W4MoN5 [P-6m2], -2% biaxial strain in the (0001) plane by LAK → density of states within about 0.2 eV of the Fermi energy 0.484 states/eV per atom, strain-induced change in total energy 19.39 meV/atom, direction-averaged in-plane stress σ$_{ip}$ (positive for tension) -14.81 GPa
VSSe [P6$_{3}$mc], fixed SnSSe cell by DFT (PBE) → density of states within about 0.2 eV of the Fermi energy 1.265 states/eV per atom, spin polarization around the Fermi energy 86.60 %, max. atomic spin moment m$_{s}$ 1.336 Bohr magnetons
BiPtRhAg [F$\bar{4}$3m] by DFT (PBE) → density of states within about 0.2 eV of the Fermi energy 0.784 states/eV per atom, average Fermi velocity 3.589 10⁵ m/s
NiFe$_{2}$Mn [P3m1] by DFT (PBEsol) (remark: doubtful) → density of states within about 0.2 eV of the Fermi energy 1.278 states/eV per atom, average Fermi velocity 2.503 10⁵ m/s, spin polarization around the Fermi energy -6.99 %, max. atomic spin moment m$_{s}$ 1.955 Bohr magnetons
ordered W$_{0.6}$Mo$_{0.4}$ [Fmmm], (100)-plane biaxial strain: -3.6% by DFT (LDA) → density of states within about 0.2 eV of the Fermi energy 0.543 states/eV per atom
AlPtCoTi [Pmmm], (001)-plane biaxial strain: -1.6% by DFT (PBEsol) → density of states within about 0.2 eV of the Fermi energy 0.764 states/eV per atom, average Fermi velocity 3.140 10⁵ m/s, spin polarization around the Fermi energy 21.72 %, max. atomic spin moment m$_{s}$ 0.814 Bohr magnetons
ScAlAs2 [R-3m] by LDA (VWN) → density of states within about 0.2 eV of the Fermi energy 0.204 states/eV per atom, average Fermi velocity 4.790 10⁵ m/s
Ge$_{3}$C [P$\bar{4}$m2] by DFT (PBEsol) (remark: doubtful) → density of states within about 0.2 eV of the Fermi energy 0.074 states/eV per atom